aqueous [Hf(OH)4(H2O)2], distorted octahedral, singlet; ωB97M-V/SMD//B3LYP-D4 with no outer waters; lowest Wiberg bond order from Hf to hydroxide: 0.76; highest Wiberg bond order from Hf to hydroxide: 0.82; lowest Wiberg bond order from Hf to water: 0.28; highest Wiberg bond order from Hf to water: 0.29